formula	symmetry	method	mean atomic volume [A^3/atom]
Hf3N3Nb	R3m	r2SCAN	13